Simulation summary

[HISS] near-interface As dangling bond with two As-Ga back bonds in Al2O3/As-terminated GaAs(001), 0.7 Å into the GaAs from interface 1, the upper As-terminated (001) face of GaAs against Al2O3, total charge 0, reaction: among the atoms of As-H + HF, a step that breaks As-H and F-H and forms As-As and H-H (remark: one path at one site in one model; a more direct path may be much lower; a doubtful saddle; no saddle lies above both ends; not checked against measurements): transition-state energy ETS referenced to the isolated neutral passivated dangling bond and HF(g) = -0.12 eV